Computed values

1. TlNiO₃ (thallium nickelate) [Pnma, no. 62], (010) facet, O termination above Ni: DFT (r2SCAN) E_vac − EF 6.2 eV
2. LaTaGe₃(101̄1) [P6₃/mmc, no. 194], 2 Ge termination above Ta: DFT (r2SCAN) E_vac − EF 4.8 eV